DFT results

formula; space group; system; theory; result; experiment
bismuth trioxide; Pa-3, No. 205; -; DFT-r2SCAN; static k value 20.6; Bi2O3 (P21/c): static permittivity = 18.2 (298 K, at 2 MHz)
TlCuO; P4/nmm; -; r2SCAN+U; formation energy from the elements -0.62 eV/atom; -
TaCu3Po4; P-43m, No. 215; temperature: 900, carriers: electrons, doping: 19; r2SCAN's bands with HSE06's correction to the gap (with spin-orbit coupling); calculated band gap in the presence of spin-orbit coupling 1.16 eV; -
defect chalcopyrite HgAl2Te4; -; -; HSEsol; "calculated min. direct gap 1.96 eV; calculated band gap in the presence of spin-orbit coupling 1.63 eV; ρ 5.76 g cm⁻³; formation energy with respect to competing phases -27 meV atom⁻¹"; density = 5.81 g/cm³ (defect chalcopyrite, structure assignment marked uncertain)